compound & space group & case & theory & remark & result \\
\hline
anatase (titania) & - & yttrium-for-titanium substitution & DD-RSH-CAM & a further charge may be stable; this method missed its lab check & highest thermodynamically stable charge state 2 e; minimum stable charge q_min -1 e \\
HfZrO4 & P21 & C on Zr's site, an ordered alloy & DD-RSH-CAM & the carriers may be the host's own; a charge may not be stable; a further charge may be stable & highest thermodynamically stable charge state 3 e \\
tetragonal lead titanium oxide & P4mm, tetragonal & iron-for-lead substitution & hybrid DFT (HSE06) & this method missed its lab check & highest thermodynamically stable charge state 1 e \\
tetragonal barium titanium oxide & P4mm, tetragonal & calcium-for-barium substitution & r²SCAN with HSE06 band edges & the perfect host is probably unstable at 0 K; the carriers may be the host's own; a charge may not be stable & highest thermodynamically stable charge state 2 e \\
Bi3SbTe6 & R-3m, rhombohedral & potassium interstitial, ordered phase of the alloy & DD-RSH-CAM & a lower state may be missing; this method missed its lab check & highest thermodynamically stable charge state 1 e; minimum stable charge q_min 0.00 e \\
ordered Mg0.125Zn0.875Se & F-43m, cubic & fluorine interstitial, ordered phase of the alloy & r²SCAN with HSE06 band edges & a lower state may be missing & highest thermodynamically stable charge state 1 e; minimum stable charge q_min -1 e \\
In3AlAs4 & P-43m & Cd on In's site, an ordered alloy & hybrid DFT (HSE06) & not checked against measurements & highest thermodynamically stable charge state 0.00 e; minimum stable charge q_min -1 e \\
3R-indium(II) selenide & - & carbon interstitial & hybrid DFT (HSE06) & a lower state may be missing; a charge may not be stable; this method missed its lab check & highest thermodynamically stable charge state 1 e \\
GaAl3P4 & P-43m & Ba on Al's site, an ordered alloy & r²SCAN with HSE06 band edges & a further charge may be stable; this method missed its lab check & highest thermodynamically stable charge state 0.00 e; minimum stable charge q_min -1 e \\
rhombohedral lanthanum aluminum oxide & R-3c, rhombohedral & cobalt interstitial & hybrid DFT (HSE06) & a lower state may be missing; this method missed its lab check & highest thermodynamically stable charge state 3 e; minimum stable charge q_min 0.00 e \\
ordered AlSb0.75As0.25 & P-43m, cubic & hydrogen-for-arsenic substitution, ordered phase of the alloy & DD-RSH-CAM & - & highest thermodynamically stable charge state 2 e; minimum stable charge q_min -2 e \\
rutile germanium oxide & P4_2/mnm, tetragonal & iron-for-germanium substitution & DD-RSH-CAM & a further charge may be stable; this method missed its lab check & highest thermodynamically stable charge state 1 e; minimum stable charge q_min -1 e \\
FeSi-type ruthenium monosilicide & P2_13, cubic & silver interstitial & r²SCAN with HSE06 band edges & a lower state may be missing; the guest may have taken a host atom's site; a further charge may be stable; this method missed its lab check & highest thermodynamically stable charge state 1 e \\
Si2CN4 & Aea2 & Zn on C's site & hybrid DFT (HSE06) & the carriers may be the host's own; a charge may not be stable & highest thermodynamically stable charge state 2 e \\
ordered AlSb0.5As0.5 & P-4m2, tetragonal & carbon-for-antimony substitution, ordered phase of the alloy & hybrid DFT (HSE06) & not checked against measurements & highest thermodynamically stable charge state 0.00 e; minimum stable charge q_min -1 e \\
B4C (tetraboron carbide) & Cm, monoclinic & phosphorus interstitial & hybrid DFT (HSE06) & a lower state may be missing; this method missed its lab check & highest thermodynamically stable charge state 3 e; minimum stable charge q_min -3 e \\
tetragonal zirconium oxide & - & zinc-for-zirconium substitution & r²SCAN with HSE06 band edges & a further charge may be stable & highest thermodynamically stable charge state 0.00 e \\
ordered In0.25Al0.75As & P-43m, cubic & bromine-for-arsenic substitution, ordered phase of the alloy & DD-RSH-CAM & - & highest thermodynamically stable charge state 2 e; minimum stable charge q_min 0.00 e \\
ordered In0.125Al0.875N & Cm, monoclinic & lead-for-aluminum substitution, ordered alloy, Wyckoff position 2a, coordinated by 4 N at an average distance of 1.91 Å & DD-RSH-CAM & this method missed its lab check & highest thermodynamically stable charge state 1 e; minimum stable charge q_min -1 e \\
zinc-blende CdTe & F-43m & Ru on Cd's site & hybrid DFT (HSE06) & a charge may not be stable & highest thermodynamically stable charge state 2 e \\
ordered In0.25Al0.75P & P-43m, cubic & strontium-for-aluminum substitution, ordered phase of the alloy & DD-RSH-CAM & this method missed its lab check & highest thermodynamically stable charge state 1 e; minimum stable charge q_min -1 e \\
ordered In0.5Al0.5P & P-4m2, tetragonal & barium-for-indium substitution & r²SCAN with HSE06 band edges & this method missed its lab check & highest thermodynamically stable charge state 1 e; minimum stable charge q_min -1 e \\
As2Se3 (arsenic(III) selenide) & C2/m, monoclinic & potassium-for-arsenic substitution, Wyckoff position 4i, 3-fold coordinated by Se, average bond length 2.47 Å & hybrid DFT (HSE06) & a further charge may be stable; this method missed its lab check & highest thermodynamically stable charge state 0.00 e; minimum stable charge q_min -2 e \\
YAG (yttrium aluminum garnet) & Ia-3d, cubic & gold-for-aluminum substitution, at the 24d position, 4 × O at ⟨d⟩ = 1.77 Å & r²SCAN with HSE06 band edges & a charge may not be stable; the carriers may be the host's own & highest thermodynamically stable charge state 3 e \\